Simulation summary

Cu(111) (clean surface), reaction Hf(OiPr)4 → C12H27HfO4* + H* (by C-H scission; Hf(OiPr)4 = tetraisopropoxohafnium) at a full inhibitor layer of aniline (bound by aniline → C6H6N* + ½ H2; 5.4 per nm²), surface cell area 1.48 nm², p = 10 Pa by transition-state theory on r2SCAN+rVV10 (remark: not checked against measurements; a higher saddle may lie on the way; a surface atom is drawn up, over an unknown barrier; an unconfirmed saddle; the inhibitors move aside, over an unknown barrier; with estimated vibrations) -> log10 of the prefactor of the reaction from the adsorbed state in s⁻¹ (250 °C) 12.5, log10 of the rate constant of the reaction from the adsorbed state in s⁻¹ (250 °C) -11.9, log10 of the reverse rate constant in s⁻¹ (250 °C) 8.7, log10 of the reaction probability per collision (250 °C) -25.1
Ru(0001) surface covered by disordered RuO2 with 3.8 OH/nm² (Ru native-oxide model), reaction O-H* + CoCp2 → O-Co(C5H5)* + CpH (CoCp2 = bis(cyclopentadienyl)cobalt), surface cell area 1.57 nm², p = 10 Pa by transition-state theory on r2SCAN+rVV10 (remark: this method missed its lab check on sticking probabilities; crowded by its periodic images; one patch of a glass that a learned potential made; the adsorbed molecule is an ion) -> log10 of the prefactor of the reaction from the adsorbed state in s⁻¹ (250 °C) 13.2, log10 of the rate constant of the reaction from the adsorbed state in s⁻¹ (250 °C) -6.9
W(110), with half a layer of O in threefold hollows (2×1), reaction MoCl5 → MoCl4* + Cl* at a full inhibitor layer of butanethiol (bound by BuSH → C4H9S* + ½ H2; 5.3 per nm²), 1.70 nm² cell, gas at 10 Pa by transition-state theory on r2SCAN+rVV10 (remark: not checked against measurements; a higher saddle may lie on the way; an inhibitor lifts off the surface, over an unknown barrier; an unconfirmed saddle; each molecule is taken to wait as the bound ion; includes a rearrangement of the surface; the adsorbed precursor is ionized, so this holds only at about one per cell; the inhibitors move aside, over an unknown barrier; with estimated vibrations) -> log10 of the prefactor of the reaction from the adsorbed state in s⁻¹ (400 °C) 12.4, log10 of the rate constant of the reaction from the adsorbed state in s⁻¹ (400 °C) -3.7
Si0.5Ge0.5(100)-(2×1) slab with one H adsorbed on each atom of the surface dimers, reaction Si-H* + GeCl4 → Si-GeCl3* + HCl, surface cell area 1.22 nm², p = 10 Pa by transition-state theory on r2SCAN+rVV10 (remark: this method missed its lab check on sticking probabilities; one random arrangement of the alloy; other bonds change too; with estimated vibrations) -> log10 of the prefactor of the reaction from the adsorbed state in s⁻¹ (250 °C) 12.4, log10 of the rate constant of the reaction from the adsorbed state in s⁻¹ (250 °C) -2.9
clean (100) surface of TiN, reaction [C4H9S]* + Ru(EtCp)(NC4H4) → EtCp* + [C4H9S]Ru(NC4H4) (Ru(EtCp)(NC4H4) = (ethylcyclopentadienyl)(pyrrolyl)ruthenium) at a full inhibitor layer of butanethiol (bound by BuSH → C4H9S* + ½ H2; 5.6 per nm²), surface cell area 1.78 nm², p = 10 Pa by transition-state theory on r2SCAN+rVV10 (remark: not checked against measurements; from a constrained structure, not a true saddle; its electronic state is in doubt; the reference layer relaxed to a lower form; with estimated vibrations) -> log10 of the prefactor of the reaction from the adsorbed state in s⁻¹ (250 °C) 13.1, log10 of the rate constant of the reaction from the adsorbed state in s⁻¹ (250 °C) -67.6
methylated amorphous SiO2 (a model of SiOCH), with 2.8 Si-CH3 and 1.4 OH per nm², carrying the product of O-H* + Mo(PhEt)2 → O-Mo(PhEt)(PhEt·H)*, reaction Mo(PhEt)(PhEt·H)* + H2 → MoH(PhEt)(PhEt·H)* + H* (with that H on an atom that held the fragment), surface cell area 1.45 nm², p = 10 Pa by transition-state theory on r2SCAN+rVV10 (remark: not checked against measurements; a lower path may exist; one patch of a glass that a learned potential made; the precursor's own reaction is doubtful; the slab may have a lower form; with estimated vibrations) -> log10 of the prefactor of the reaction from the adsorbed state in s⁻¹ (250 °C) 10.3, log10 of the rate constant of the reaction from the adsorbed state in s⁻¹ (250 °C) 0.0
4H-SiC(0001) surface with each outermost Si atom capped by a single H, reaction Si-H* + Mo(PhEt)2 → Si-Mo(PhEt)(PhEt·H)* (Mo(PhEt)2 = bis(ethylbenzene)molybdenum), surface cell area 0.98 nm², p = 10 Pa by transition-state theory on r2SCAN+rVV10 (remark: this method missed its lab check on sticking probabilities; a higher saddle may lie on the way; a lower path may exist; crowded by its periodic images; on the hexagonally stacked one of this polytype's two terraces; other bonds change too; with estimated vibrations) -> log10 of the prefactor of the reaction from the adsorbed state in s⁻¹ (250 °C) 13.1, log10 of the rate constant of the reaction from the adsorbed state in s⁻¹ (250 °C) -17.2
amorphous HfO2 with 6.7 OH per nm², reaction [C8H17O3P]H* + Hf(NMe2)4 → [C8H17O3P]Hf(NMe2)3* + HNMe2 (Hf(NMe2)4 = tetrakis(dimethylamido)hafnium) at a full inhibitor layer of octylphosphonic acid (bound by OctPO3H2 + OH* → PC8H17O3* + H* + H2O; 5.0 per nm²), less one molecule per cell,, 1.19 nm² cell, gas at 10 Pa by transition-state theory on r2SCAN+rVV10 (remark: not checked against measurements; from a constrained structure, not a true saddle; one patch of a glass that a learned potential made; the reference layer relaxed to a lower form; with estimated vibrations) -> log10 of the prefactor of the reaction from the adsorbed state in s⁻¹ (250 °C) 7.5, log10 of the rate constant of the reaction from the adsorbed state in s⁻¹ (250 °C) -35.3
bare cubic TaN(100), distorted, reaction Hf(NMe2)4 → Hf(NMe2)3* + NMe2* (Hf(NMe2)4 = tetrakis(dimethylamido)hafnium) at a full inhibitor layer of (dimethylamino)trimethylsilane (bound by SiMe3(NMe2) → SiC5H14N* + ½ H2; 1.9 per nm²), 1.54 nm² cell, gas at 10 Pa by transition-state theory on r2SCAN+rVV10 (remark: not checked against measurements; from a constrained structure, not a true saddle; its electronic state is in doubt; the ideal slab's distortion is peculiar to this cell; the top is only an upper limit; the top may be a constrained point on the way into the layer; the top of the way in, as none of the reaction's own was located; with estimated vibrations) -> log10 of the prefactor of the reaction from the adsorbed state in s⁻¹ (250 °C) 6.6, log10 of the rate constant of the reaction from the adsorbed state in s⁻¹ (250 °C) 2.9
Si(100)-(2×1), with one NH2 and one H on each dimer, and every NH2 on the same side of the row, reaction [C4H9S]* + MoCl5 → Cl* + [C4H9S]MoCl4 at a full inhibitor layer of butanethiol (bound by BuSH + NH2* → C4H9S* + NH3; 3.4 per nm²), less one molecule per cell,, 1.18 nm² cell, gas at 10 Pa by transition-state theory on r2SCAN+rVV10 (remark: not checked against measurements; an unconfirmed saddle; with estimated vibrations) -> log10 of the prefactor of the reaction from the adsorbed state in s⁻¹ (400 °C) 13.2, log10 of the rate constant of the reaction from the adsorbed state in s⁻¹ (400 °C) 4.7
amorphous Al2O3 with 7.2×10¹⁴ OH/cm², reaction O-[C5H10F3Si]* + MoO2Cl2 → O-MoOCl2(O[C5H10F3Si])* at a full inhibitor layer of (dimethylamino)dimethyl(3,3,3-trifluoropropyl)silane (bound by SiMe2(C2H4CF3)(NMe2) + H* → SiC5H10F3* + C2H7N; 1.8 per nm²), surface cell area 1.11 nm², p = 10 Pa by transition-state theory on r2SCAN+rVV10 (remark: not checked against measurements; one patch of a glass that a learned potential made; the slab has a lower form; with estimated vibrations) -> log10 of the prefactor of the reaction from the adsorbed state in s⁻¹ (400 °C) 10.5, log10 of the rate constant of the reaction from the adsorbed state in s⁻¹ (400 °C) 3.6
Mo native oxide, modeled as a-MoO3 with 4.1 OH/nm², reaction O-H* + HfCl4 → O-HfCl3* + HCl at a full inhibitor layer of ethanol (bound by EtOH + OH* → C2H5O* + H2O; 3.4 per nm²), surface cell area 1.46 nm², p = 10 Pa by transition-state theory on r2SCAN+rVV10 (remark: not checked against measurements; from a constrained structure, not a true saddle; one patch of a glass that a learned potential made; with estimated vibrations) -> log10 of the prefactor of the reaction from the adsorbed state in s⁻¹ (250 °C) 13.1, log10 of the rate constant of the reaction from the adsorbed state in s⁻¹ (250 °C) 2.8
bare Ru(0001), reaction [C8H18O3P]H* + Hf(NMe2)4 → [C8H18O3P]Hf(NMe2)3* + HNMe2 (Hf(NMe2)4 = tetrakis(dimethylamido)hafnium) at a full inhibitor layer of octylphosphonic acid (bound by OctPO3H2 → PC8H18O3* + ½ H2; 5.7 per nm²), 1.57 nm² cell, gas at 10 Pa by transition-state theory on r2SCAN+rVV10 (remark: not checked against measurements; a lower path may exist; an inhibitor lifts off the surface, over an unknown barrier; from a constrained structure, not a true saddle; with estimated vibrations) -> log10 of the prefactor of the reaction from the adsorbed state in s⁻¹ (250 °C) 8.6, log10 of the rate constant of the reaction from the adsorbed state in s⁻¹ (250 °C) -77.4
Mo(110) (clean surface), reaction InCp → In* + C5H5* (InCp = (cyclopentadienyl)indium) at a full inhibitor layer of butanethiol (bound by BuSH → C4H9S* + ½ H2; 5.9 per nm²), surface cell area 1.54 nm², p = 10 Pa by transition-state theory on r2SCAN+rVV10 (remark: not checked against measurements; a higher saddle may lie on the way; from a constrained structure, not a true saddle; other bonds change too; the inhibitors move aside, over an unknown barrier; the top may be a constrained point on the way into the layer; with estimated vibrations) -> log10 of the prefactor of the reaction from the adsorbed state in s⁻¹ (250 °C) 11.7, log10 of the rate constant of the reaction from the adsorbed state in s⁻¹ (250 °C) -9.3
OH-terminated a-WO3 (4.1 OH/nm²) as a model for tungsten native oxide, reaction C6H11* + H2 → C6H12 + H* at a full inhibitor layer of 3-hexyne (bound by hexyne + H* → C6H11*; 2.7 per nm²), surface cell area 1.46 nm², p = 10 Pa by transition-state theory on r2SCAN+rVV10 (remark: this method missed its lab check on layers' densities and losses; an approximate top, which may be no true saddle; one patch of a glass that a learned potential made; with estimated vibrations) -> log10 of the prefactor of the reaction from the adsorbed state in s⁻¹ (250 °C) 12.1, log10 of the rate constant of the reaction from the adsorbed state in s⁻¹ (250 °C) -13.8